First-principles data

SnLuCsS₄ (space group P2₁/m) / r2SCAN+rVV10 / magnetization M 0.00 μ_B/atom
CuKH₂ (space group I4/mcm) / r2SCAN / mass density 2.78 g/cm3 / E_hull (compound itself excluded from the hull) 130 meV per atom / cohesive energy 2.42 eV atom⁻¹